Simulation summary

Within DD-PBE0 on HSE06 geometries, the Si_N defect in 2H-AlN (charge +1, spin 1, about Cs symmetry, nucleus: Al with 4 N at 1.86 to 2.27 Å and 1 Si at 2.41 Å, 2.41 Å from the atom with the most spin) is found to have a ²⁷Al CQ of 15.2 MHz and a net unpaired spin inside the atomic Voronoi polyhedron of 0.111 electrons. As on Al's site in α-Al2O3 (R-3c) (charge +1, spin 1/2, about C3 symmetry, nucleus: Al with 6 O at 1.85 to 1.97 Å, 3.54 Å from the atom with the most spin, mean of 3 alike) was studied in PBEsol on HSE06 geometries (remark: this charge is never the stable one; the sign means little, as η is near 1), where its ²⁷Al CQ equals 1.90 MHz.